Calculated properties

Se_Ge (site 2 of 2) in Ag₄CdGe₂S₇ (Cc, no. 9) (site fraction 1/4) was studied in PBEsol, where its ΔE_sub equals 2.3 eV.